First-principles data

crystal; space group; case; theory; remark; substitution energy [eV]
orthorhombic CaZrO3; Pnma; Au substituting for Zr, 1 in 8; LDA; doubtful: it includes the strain energy of another functional's geometry; 11.80
SnHf2Se6; -; vanadium on the tin site in a sheet, 1/4 substitution; LDA; doubtful: it includes the strain energy of another functional's geometry; -0.89
monoclinic In3Ba7O2; P2/m, No. 10; yttrium on the barium site (Y_Ba) (site 3 of 4), 1/14 substitution; r²SCAN; -; -0.25
tetragonal Co2CaSiP; I4mm, No. 107; ruthenium on the cobalt site (Ru_Co), 1/10 substitution; HSE06; doubtful: it includes the strain energy of another functional's geometry; -0.98
CrB-type niobium monoboride; -; aluminum on the boron site (Al_B), 1/14 substitution; r²SCAN+SOC; doubtful: it includes the strain energy of another functional's geometry; 2.60
Ag2CdSiS4; Pmn21; Sn substituting for Si, 1 in 4; LDA; doubtful: it includes the strain energy of another functional's geometry; 1.20
trigonal ZnCoSc; P31m, No. 157; iridium on the cobalt site (Ir_Co) (next to 6 Sc and 3 Zn), 1/9 substitution; PET-OMat-S (machine-learned potential); -; -1.14
tetragonal strontium orthostannate; P4_2/ncm, No. 138; selenium on the oxygen site (Se_O) (site 2 of 3), 1/16 substitution; GGA-PBEsol; -; 4.71
tetragonal Cu2SrSi2; I4/mmm, No. 139; silver on the copper site (Ag_Cu), 1/10 substitution; r²SCAN+D3(BJ)-ATM+SOC; -; 0.36
rhombohedral Sn6InCuAu4; R3, No. 146; platinum on the gold site (Pt_Au) (site 1 of 4), 1/8 substitution; SOGGA11; doubtful: it includes the strain energy of another functional's geometry; -0.92
In2AlP3; Pm; Ge substituting for Al (site 2 of 2), 1 in 4; HSE06; -; 2.22
trigonal ordered InP0.75As0.25; P3m1, No. 156; sulfur on the arsenic site (S_As) (site 1 of 2), 1/6 substitution; optPBE-vdW; doubtful: it includes the strain energy of another functional's geometry; -0.26